According to HSE, Ga2CO in R-3m, no. 166 has a bulk modulus K of 185 GPa.

At the MACE-MPA-0 (machine-learned potential) level, Cs2LiAgThO4 in Cm, no. 8 shows a formation energy per atom of -2.07 eV per atom.

At the GGA-PBEsol level, Ba3GaO in Pm-3m, no. 221 (remark: without LO-TO splitting) shows an ω_max(Γ) of 164 cm-1.

According to TM, Zr2PdN in R-3m, no. 166 has a computed VBM–CBM gap of 0.00 eV.

At the r²SCAN level, Hg8S6TeSe in Pm, no. 6 shows an a-axis length of 6.985 Å, a lattice parameter b of 8.528 Å, a cell parameter along the c axis of 7.397 Å, a crystallographic density Dx of 7.550 g/cm^3, a mean NN distance of 2.588 Å and a lattice parameter β (conventional cell) of 90.08 deg.

At the LDA level, Mg2Hg2SeTe3 in P-4m2, no. 115 shows a mean atomic volume of 32.0 Å3/atom.

At the MACE-MPA-0 (machine-learned potential) level, MgSn2Bi2 in Cmc21 shows an arithmetic mean of the Voigt and Reuss shear moduli of 8.59 GPa, a VRH Young's modulus of 23.53 GPa, a polycrystalline Poisson's ratio ν (Hill average) of 0.370, a polycrystalline longitudinal sound velocity of 2.350 km s⁻¹, a vt (polycrystal) of 1.067 km s⁻¹ and a Debye temperature from elastic constants of 115.4 K.

According to PBE0, SnS in Cmc2_1, no. 36 (at 4 GPa) has a computed VBM–CBM gap of 1.24 eV. Measurements on SnS (orthorhombic, distorted NaCl) at ambient pressure find a band gap of 1.09 eV (300 K, direct).